According to LDA, In4SbAsP2 (#111) (remark: doubtful: it includes the strain energy of another functional's geometry) has a mixing energy relative to In4Sb3As and In4AsP3 in the P-43m structure of 26.95 meV per atom.
According to GGA-PBEsol, RuNiAl2 intermetallic (#123) has an enthalpy of formation of -0.69 eV atom⁻¹.
At the r2SCAN+D3(BJ) level, the (11-20) surface of HgMg3S2Se2 (P3m1) (4.1 Å film) shows an electron affinity of 3.34 eV.
At the GGA-PBEsol level, ordered Cd0.2Zn0.8S (#160) (remark: without LO-TO splitting) shows a highest phonon wavenumber at q = 0 (without LO–TO splitting) of 343 cm^-1.
At the revPBE level, a (111) film of Fe3Pt (about 11 Å thick, with Ru for the outermost Fe) shows a DOS near EF (about ±0.2 eV) of 1.319 states/eV per atom, a spin polarization near EF of 5.87 % and a maximum spin magnetic moment on a single atom of 2.684 Bohr magnetons.
At the GGA-PBE level, a (001) slab of B20 nickel monosilicide (8.9 Å thick layer) (remark: doubtful: it includes the strain energy of another functional's geometry) shows an E_surf of 0.78 J m⁻².
According to PBE+rVV10L, AlScIn4As2N4 (#156) (remark: doubtful: it includes the strain energy of another functional's geometry) has a mixing energy relative to In4ScAlN6 and In4ScAlAs6 in the P3m1 structure of 215.7 meV per atom.
At the r2SCAN+SOC level, Al3BP4 (P-43m) shows a volume of 18.1 Å^3/atom.